Computed values

| crystal | case | functional | average Be–N bond length over 3 bonds to the defect Be [Å] |
|---|---|---|---|
| gallium(III) nitride | beryllium interstitial defect (Be_i), defect charge +2, point group C3v | HSE06 at r²SCAN's lattice | 1.678 |